With rev-vdW-DF2, we obtain for a neutral O vacancy in GeO (germanous oxide) [P4/nmm, #129] (supercell size: 32 atoms, chemical potential limit: Ge-rich) (remark: doubtful: the cell's symmetry or starting geometry may have kept it from a lower structure) a formation enthalpy of 1.7 eV. Calculations on a neutral C vacancy (site 3 of 4) in MoSi3C4 [P3m1, #156] (pure-element reservoirs, 32-atom supercell) with r²SCAN yield a formation enthalpy of 1.0 eV. With DFT-LDA, we obtain for a neutral S vacancy (site 2 of 3) in ZrSnS3Se [P3m1, #156] (pure-element reservoirs, 24-atom supercell) (remark: doubtful: it includes the strain energy of another functional's geometry) a formation enthalpy of 1.8 eV. With MACE-MPA-0 (machine-learned potential), we obtain for a neutral Cd interstitial in wurtzite CdS [P63mc] (36-atom cell, Cd-rich) a formation enthalpy of 1.8 eV.